DFT results

| Formula | Space group | Case | Theory | Result |
|---|---|---|---|---|
| LuGaO3 | R3c | (11-20) surface, 10.8 Å film | MACE-MPA-0+D3(BJ) (machine-learned potential) | surface energy γ 1.47 J m-2 |
| monoclinic InGaO3 (001) surface | - | 5.9 Å film | GGA-PBEsol | surface energy γ 1.23 J m-2 |
| Fe2Si | I4/mmm | - | GGA-PBEsol | magnetic moment 0.76 μB per atom |
| Ni2InBi | Pmn21 | (100) surface, 6.0 Å film | optB88-vdW | surface energy γ 1.16 J m-2 |